Simulation summary

We ran DFT-r2SCAN on Sc12Co6Al (space group Im-3) and found that its Sc 3d partial density of states at the Fermi level per eV per Sc atom is 0.63, its Co 3d partial density of states at the Fermi level per eV per Co atom is 0.51 and its Al 3p partial density of states at the Fermi level per eV per Al atom is 0.33.